Calculated properties

According to PBE, ReMoS4 in P-6m2 (under 2 GPa) has a net moment of 0.00 μB per atom.